transition-state theory on HSE06-D3(BJ)//r2SCAN+rVV10 predicts that the etch step (*O)3SiF + COF2(g) → (*O)2SiF2 + *OCOF (COF2 breaking the Si-O back bond) on amorphous SiO2 with a surface OH density of 4.1 nm⁻² (attack on the 1.63 Å bond of the Si with pre-reaction bonds to F (1.58 Å) and O (1.60, 1.61, 1.63 Å), in a cell of 1.45 nm²) (remark: r2SCAN+rVV10 missed its lab check on barriers; one patch of a glass that a learned potential made; one site of one small amorphous model; the reference surface relaxed to a lower form; the surface is metastable, as it has a lower form) has a log₁₀ of the barrier-crossing rate (s⁻¹ per free site) from the gas phase at 25 °C and 1 Torr of -28.6, a log₁₀ of the barrier-crossing rate (s⁻¹ per free site) from the gas phase at 250 °C and 1 Torr of -16.1, a log₁₀ of the barrier-crossing rate (s⁻¹ per free site) from the gas phase at 600 °C and 1 Torr of -9.3, a log10 of the rate constant in s⁻¹ for reaction from the adsorbed state at 25 °C of -23.8, a log10 of the rate constant in s⁻¹ for reaction from the adsorbed state at 250 °C of -8.9 and a log10 of the rate constant in s⁻¹ for reaction from the adsorbed state at 600 °C of -1.0.